Calculated properties

As measured, CuAlS2 (I-42d) has a band gap of 3.49 eV (chalcopyrite). We ran DD-r²SCANH with spin-orbit coupling on chalcopyrite CuAlS2 [I-42d] and found that its theoretical band gap is 3.5 eV.